Computed values

r²SCAN with a full core hole run on non-crystalline InGaZnO₄, O atom (neighbours In at 2.10 Å (which has 5 O), In at 2.12 Å (5 O), In at 2.13 Å (5 O); 2.85 Å from the defect) at an O vacancy (charge +2; the missing O was bonded to 1 In, 1 Ga and 1 Zn; nearest metals Zn at 2.3 Å, In at 2.6 Å, Ga at 2.7 Å, Zn at 3.2 Å and In at 3.4 Å), 1 eV broadening applied, energy calibrant: measured ZnO peak (remark: not checked against measurements; a learned potential made the glass) finished: O K-edge XAS peak cross-section (1st of 4 peaks) = 1.25 Mb, O K-edge XAS intensity at the top of peak 2 of 4 (as a cross section) = 0.53 Mb, absolute height of the 3rd of 4 oxygen K-edge absorption peaks = 0.53 Mb, σ_peak (O K-edge, peak 4 of 4) = 0.52 Mb